Calculated properties

Within Boltzmann transport at a constant relaxation time (r2SCAN's bands fitted to HSE06's, with spin-orbit coupling), Li4SrSb2 (space group P63/mmc) (temperature: 600, bands: hse06, doping: 20) is found to have a Seebeck coefficient with 10²⁰ electrons per cm³ at 600 K from the bands alone of -262 μV/K, a conductivity mass with 10²⁰ electrons per cm³ at 600 K of 0.67 mₑ, a complexity factor with 10²⁰ electrons per cm³ at 600 K of 4.2, a peak power factor with electrons at 600 K for 10 fs of 35.9 μW/(cm K²), a peak power factor with electrons at 600 K for 10 fs along the best axis of 60.8 μW/(cm K²) and a ratio of the best axis's peak power factor with electrons at 600 K to the worst axis's at that doping of 2.6.

NbPb4Se2 (space group P3m1, no. 156) was studied in r2SCAN+rVV10, where its energy of formation equals -0.5 eV per atom.

Experimentally, GaAsO4 (P3121) has a formation enthalpy of -240.6 kcal/mol, or -1.739 eV/atom (298 K). GaAsO4 (space group I41md) was studied in HSE06 hybrid DFT, where its energy of formation equals -1.5 eV per atom.

Within evGW0, I2PSbZn4 (space group I-4, no. 82) is found to have a calculated band gap of 2.7 eV.

AgI6Rb2Sb (space group R-3, no. 148) was studied in r2SCAN+rVV10, where its volume equals 41 Å³ per atom.

Hg9O (space group R-3m, no. 166) was studied in r2SCAN+rVV10, where its volume equals 24 Å³ per atom.

F6Na3Y (space group Fm-3m, no. 225) was studied in r2SCAN+rVV10, where its density equals 2.86 g/cm³, its energy above competing phases equals 248 meV/atom and its cohesive energy equals 4.68 eV/atom.

KNH2 (space group P21/m) was studied in HSE06+D3, where its calculated band gap equals 3.8 eV.